First-principles data

Formula; Symmetry; Method; Energy above hull (E_hull) [meV atom⁻¹]; Atomisation energy per atom [eV/atom]; Density ρ [g/cm³]
Ba3Si2; P4_32_12; r²SCAN; 0.0; 3.57; 4.60